tetragonal Co2 Fe1 Ga3 (No. 123) by r2SCAN => net moment 0.0 μB per atom
monoclinic Co1 P1 Zr2 (No. 11), (012) surface plane by r2SCAN+rVV10 => work function 3.9 eV
trigonal As4 Ge1 Te7 (No. 164) by r2SCAN+D4 => energy of formation 0.0 eV per atom
trigonal Al1 Se3 Si1 (No. 162) by r2SCAN+rVV10 => density 4.25 g/cm³, energy above competing phases 1 meV/atom, cohesive energy 4.06 eV/atom
monoclinic Co1 Li3 Ni4 O8 (No. 12) by r2SCAN (remark: the magnetic order is undecided) => largest atomic moment 1.59 μB, magnetisation 0.17 T, size of the spin polarisation at Fermi level 100 %, lead of parallel spins over the best other order -63 meV per magnetic atom
tetragonal Ba2 Cu1 O4 Sc1 (No. 123) by r2SCAN+U => bulk modulus 97 GPa
La2Pd4GaGe3 (P-4m2), (112) surface by r2SCAN => adsorption energy of whole H2S in r2SCAN -0.68 eV
LiZnP (F-43m) by r2SCAN => binding energy of a hydrogen-like donor 24.7 meV, orbital radius of a hydrogen-like donor 20.3 Å, static permittivity that screens a point charge 14.2
orthorhombic Al1 La3 Te6 (No. 36) by r2SCAN+rVV10 => density 5.61 g/cm³, energy above competing phases 30 meV/atom, cohesive energy 4.66 eV/atom
hexagonal Al3 Ni1 Ti2 (No. 194), neutral vacant Ti site, μ_Ti at the Ti-rich limit by r2SCAN => defect formation energy 3.0 eV
beta-GaS, gap: HSE06, wavelength: 589, thickness: 500 by r2SCAN+rVV10 with independent particles and HSE06's gap, where absorption reaches 1 per μm (remark: by direct transitions alone, 0.51 eV above the indirect gap) => photon energy at which absorption reaches 1 per μm 2.91 eV
Ba7ZnTa32O88 (P312) by HSE06 => theoretical band gap with spin-orbit coupling 4.73 eV
Nb8Mo7SbO32 (Fmm2) by HSE06 => theoretical band gap 1.3 eV
Bi4Sb3Te (Pm), (001) surface by r2SCAN+rVV10 => surface energy 0.4 J/m²
trigonal Al2 Mg2 Po5 (No. 164) by r2SCAN+rVV10 => density 6.50 g/cm³, energy above competing phases 42 meV/atom, cohesive energy 3.04 eV/atom
MoGeAs (C2/m), (20-1) surface by PET-MAD => adsorption energy of whole H2 by a learned potential, which relaxed the structures -0.22 eV
monoclinic Ca2 Ge3 O8 (No. 12), start: r²SCAN by GW (G0W0 from r2SCAN) => theoretical band gap 6.0 eV
tetragonal P1 Pd5 Sn1 (No. 123), (113) surface plane by r2SCAN => surface energy 1.3 J/m²
SrMgH4 (Cmc21) by HSE06 => theoretical band gap 3.7 eV
orthorhombic Mo2 Nb1 (No. 69) by r2SCAN => theoretical band gap 0.0 eV
tetragonal In2 P4 Sn1 Zn1 (No. 82) by HSE06 => theoretical least direct gap 1.46 eV, theoretical band gap with spin-orbit coupling 1.43 eV
Sr7YCu8O16 (I4/mmm) by r2SCAN+U => bulk modulus 126 GPa
hexagonal Fe3 Ga1 Ge2 (No. 191), (0001) surface plane by RPBE => adsorption energy of O by RPBE -0.36 eV
trigonal Ba9 Ca17 O27 Sc1 (No. 156) by r2SCAN0 => volume 16 Å³ per atom
ThGe2 (Cmmm), (041) surface by PBEsol => surface energy 1.2 J/m²
tetragonal Ag1 Mg1 Pd2 (No. 139) by PBEsol => shear modulus 44 GPa, Young's modulus 119 GPa
monoclinic Ca2 O6 Sc1 Ta1 (No. 14), (10-1) surface plane by r2SCAN => surface energy 1.4 J/m²
monoclinic F32 H16 N16 O48 Ti1 Xe15 (No. 8) by r2SCAN+D4 => energy of formation -0.6 eV per atom
Rb3SiO3(NH2) (P-1) by HSE06 => theoretical least direct gap 4.93 eV
trigonal Cs3 O6 Pr1 Sb2 (No. 164) by r2SCAN => energy of formation -2.1 eV per atom
tetragonal Al3 Ba1 Si1 (No. 107), (103) surface plane by r2SCAN => surface energy 0.7 J/m²
MgCu2-type YFe2 by BEEF-vdW => energy of formation -0.1 eV per atom